DFT results

With DD-r²SCANH, we obtain for Na3Ba3PBi2 (space group P31m) a calculated largest E_g near the Fermi energy of 1.327 eV and a calculated energy separation between the highest filled and lowest empty states of 1.327 eV.
With SOGGA, we obtain for Ga substituting for Sn (site 1 of 2) in AuAg12Sn3 (space group Amm2) (1 in 6) a density of states within about 0.4 eV of the Fermi energy of 0.298 states/eV per atom.
Calculations on Cu2SnP2(11-20) surface (space group P-3m1) (7.6 Å film) with optPBE-vdW yield a density of states within about 0.2 eV of the Fermi energy of 0.475 states/eV per atom.
Calculations on ZrNiSi(100) surface (space group Imm2) (7.8 Å film) with PET-OMat-S (machine-learned potential) yield a γ_surf of 2.18 J m-2.
Calculations on Ti2W3(0001) surface (space group R-3m) (9.1 Å film) with PBEsol+DMFT yield a maximum long-time d-shell magnetic moment in the paramagnetic phase of 0.344 Bohr magnetons, a maximum instantaneous local moment of a d shell of 1.667 Bohr magnetons and a mass enhancement m*/m of 1.159.
With N12, we obtain for uranium trioxide (space group P2_12_12_1) (remark: doubtful: it includes the strain energy of another functional's geometry) a formation energy from the elements of -2.92 eV per atom. Experimentally, UO3 (amorphous) has a formation enthalpy of -288.8 kcal/mol (298 K).
Calculations on a niobium dopant on a vanadium site (Nb_V) (next to 8 Pd and 4 V) in V3Pd5 (space group Cmmm) (1 in 12) with DFT-r2SCAN yield an a of 7.721 Å, a unit cell dimension b of 7.843 Å, a lattice parameter c of 3.772 Å, an average distance from the dopant site to its 12 nearest neighbors of 2.742 Å and a ΔV_atom/V_atom of 1.037 %.
Calculations on Si substituting for Ga in TlGaF6 (space group R-3) (1 in 4) with DFT-HSE06 (remark: doubtful: it includes the strain energy of another functional's geometry) yield a substitution energy of -2.12 eV.